Task: estimate the evGW0@r2SCAN result for tetragonal ordered Cs2Sr2As0.5P0.5Bi in I4mm, tetragonal.
Answer: calculated smallest direct gap 1.904 eV

Q: What does DD-r2SCANH give for ferroelectric LiNbO3 in R3c (-1% biaxial strain in the (11-20) plane)?
A: The calculated smallest direct gap is 5.837 eV.
Measurements on unstrained LiNbO3 (R3c) find a smallest direct gap of 3.8 eV (single crystal, optical absorption).

Q: What does DFT-LDA give for B19′ TiNi (+1% uniaxial strain along [100])?
A: The density of states within about 0.2 eV of the Fermi level is 0.772 states/eV per atom, the mean Fermi velocity is 1.977 10⁵ m/s, the energy relative to the unstrained cell is 0.405 meV/atom and the uniaxial stress, positive in tension is 0.983 GPa.

Q: What does r²SCAN give for YTiRuAg in P4mm (on the lattice of YScRuAg)?
A: The mean distance to the nearest neighbour is 2.834 Å and the mean distance from the Ti site to its 13 nearest neighbours is 2.995 Å.